According to r²SCAN, sulvanite-type copper tantalum selenide (ε_[111] = +1.6%, uniaxial) has a static dielectric constant of 6.8.
At the GGA-PBE level, cubic BAs [F-43m] (+1% biaxial strain in the (001) plane, other dimensions held) shows a static dielectric constant of 10.0.
At the GGA-PBE level, NaMgSb [P4/nmm] (ε_biax = -3.6% in the (001) plane) (remark: doubtful) shows a static dielectric constant of 15.8.
At the GGA-PBEsol level, TiSiC2 [P3m1] (-1% uniaxial strain along [0001]) (remark: doubtful) shows a static dielectric constant of 23.1.